First-principles data

The N–F complex (N$_{\mathrm{O}}$–F$_{\mathrm{i}}$) in α-quartz silicon dioxide (charge +1, spin 1/2, about C1 symmetry, nucleus: O with 2 Si at 1.58 to 1.63 Å, 2.73 Å from the atom with the most spin) was studied in PBEsol on HSE06 geometries, where its ¹⁷O Fermi contact term equals 0.06 MHz, its A$_{dip}$(¹⁷O) (A∥ = A$_{iso}$ + 2A_dip) equals -5.71 MHz, its quadrupolar coupling constant χ of oxygen-17 equals -5.00 MHz and its atomic spin population (Voronoi partitioning) equals 0.032 electrons.
Within DD-PBE0 on HSE06 geometries, the H–H complex (H$_{\mathrm{i}}$–H$_{\mathrm{i}}$) in monoclinic hafnium dioxide [No. 14] (charge -1, spin 1/2, about Ci symmetry, nucleus: O with 3 Hf at 2.04 to 2.10 Å and 2 H at 2.10 to 2.30 Å, 2.1 Å from the atom with the most spin, mean of 2 alike) (remark: this charge is never the stable one) is found to have a ¹⁷O Fermi contact term of -4.39 MHz, an A$_{dip}$(¹⁷O) (A∥ = A$_{iso}$ + 2A_dip) of -1.41 MHz, a quadrupolar coupling constant χ of oxygen-17 of 1.12 MHz and an atomic spin population (Voronoi partitioning) of 0.011 electrons.
Within PBEsol on HSE06 geometries, the Si–vacancy complex (Si$_{\mathrm{Al}}$–V$_{\mathrm{O}}$) in alpha-aluminium oxide [No. 167] (charge 0, spin 1/2, about C1 symmetry, nucleus: O with 4 Al at 1.84 to 2.04 Å, 4.18 Å from the atom with the most spin) (remark: this charge is never the stable one) is found to have a ¹⁷O Fermi contact term of -55.2 MHz, an A$_{dip}$(¹⁷O) (A∥ = A$_{iso}$ + 2A_dip) of -5.21 MHz, a quadrupolar coupling constant χ of oxygen-17 of 2.35 MHz and an atomic spin population (Voronoi partitioning) of 0.049 electrons.